Simulation summary

At the r2SCAN level, GaNbRh [No. 187] shows an electric field gradient V_zz at Nb of -6.88 ×10²¹ V/m², a Nb quadrupolar asymmetry parameter η_Q of 0.00, an absolute value of the nuclear quadrupole coupling constant of niobium of 53.2 MHz, a highest Nb NQR frequency of 8.87 MHz, an electric field gradient V_zz at Rh of 3.67 ×10²¹ V/m² and a Rh quadrupolar asymmetry parameter η_Q of 0.00.
At the r2SCAN level, MnAuAl2 [P4/mmm] shows an electric field gradient V_zz at Mn of -0.65 ×10²¹ V/m², a Mn quadrupolar asymmetry parameter η_Q of 0.00, an absolute value of the nuclear quadrupole coupling constant of manganese of 5.18 MHz, a highest Mn NQR frequency of 1.55 MHz, an electric field gradient V_zz at Al of 1.15 ×10²¹ V/m² and an Al quadrupolar asymmetry parameter η_Q of 0.39.
According to r²SCAN+U+rVV10, CsMgVCl6 [C2] has an electric field gradient V_zz at Cs of -8.16 ×10²¹ V/m², a Cs quadrupolar asymmetry parameter η_Q of 0.03, an absolute value of the nuclear quadrupole coupling constant of cesium of 0.676 MHz, a highest Cs NQR frequency of 0.145 MHz, an electric field gradient V_zz at Mg of 0.174 ×10²¹ V/m² and a Mg quadrupolar asymmetry parameter η_Q of 0.64.
According to r2SCAN, Ca3Ge4In2 [No. 12] has an electric field gradient V_zz at In of 8.86 ×10²¹ V/m², an In quadrupolar asymmetry parameter η_Q of 0.48, an absolute value of the nuclear quadrupole coupling constant of indium of 165 MHz and a highest In NQR frequency of 27.1 MHz.
At the r²SCAN+U level, SrMnO2Cl [Cmcm] shows an electric field gradient V_zz at Sr of 3.22 ×10²¹ V/m², a Sr quadrupolar asymmetry parameter η_Q of 0.24, an absolute value of the nuclear quadrupole coupling constant of strontium of 23.7 MHz, a highest Sr NQR frequency of 3.93 MHz, an electric field gradient V_zz at Mn of 10.9 ×10²¹ V/m² and a Mn quadrupolar asymmetry parameter η_Q of 0.10.
According to r2SCAN, Au3Ge4La2Sc [No. 115] has an electric field gradient V_zz at La of 5.06 ×10²¹ V/m², a La quadrupolar asymmetry parameter η_Q of 0.75, an absolute value of the nuclear quadrupole coupling constant of lanthanum of 25.2 MHz, a highest La NQR frequency of 5.08 MHz, an electric field gradient V_zz at Sc of -0.99 ×10²¹ V/m² and a Sc quadrupolar asymmetry parameter η_Q of 0.00.
At the r2SCAN level, PRuS [No. 14] shows an electric field gradient V_zz at Ru of -9.68 ×10²¹ V/m², a Ru quadrupolar asymmetry parameter η_Q of 0.11, an absolute value of the nuclear quadrupole coupling constant of ruthenium of 108 MHz, a highest Ru NQR frequency of 32.2 MHz, an electric field gradient V_zz at P of 11.0 ×10²¹ V/m² and a P quadrupolar asymmetry parameter η_Q of 0.12.
According to r2SCAN, C2N4OY2 [No. 15] has an electric field gradient V_zz at Y of 8.10 ×10²¹ V/m², an Y quadrupolar asymmetry parameter η_Q of 0.73, an electric field gradient V_zz at C of -4.28 ×10²¹ V/m², a C quadrupolar asymmetry parameter η_Q of 0.10, an electric field gradient V_zz at O of -1.78 ×10²¹ V/m² and an O quadrupolar asymmetry parameter η_Q of 0.14.
According to r2SCAN, Hg2IrNa2O6 [No. 12] has an electric field gradient V_zz at Na of 0.67 ×10²¹ V/m², a Na quadrupolar asymmetry parameter η_Q of 0.02, an absolute value of the nuclear quadrupole coupling constant of sodium of 1.69 MHz and a highest Na NQR frequency of 0.845 MHz.
According to r²SCAN+rVV10, CdI6In2Pb [No. 146] has an electric field gradient V_zz at Pb of 2.17 ×10²¹ V/m², a Pb quadrupolar asymmetry parameter η_Q of 0.00, an electric field gradient V_zz at Cd of 0.65 ×10²¹ V/m² and a Cd quadrupolar asymmetry parameter η_Q of 0.00.
According to r²SCAN+rVV10, Cl5CsTl4 [No. 71] has an electric field gradient V_zz at Cs of 6.31 ×10²¹ V/m², a Cs quadrupolar asymmetry parameter η_Q of 0.89, an absolute value of the nuclear quadrupole coupling constant of cesium of 0.524 MHz and a highest Cs NQR frequency of 0.103 MHz.
According to r²SCAN+rVV10, K4MgCl6 [R-3c] has an electric field gradient V_zz at Mg of -0.02 ×10²¹ V/m², a Mg quadrupolar asymmetry parameter η_Q of 0.00, an absolute value of the nuclear quadrupole coupling constant of magnesium of 0.095 MHz, a highest Mg NQR frequency of 0.028 MHz, an electric field gradient V_zz at Cl of 4.07 ×10²¹ V/m² and a Cl quadrupolar asymmetry parameter η_Q of 0.31.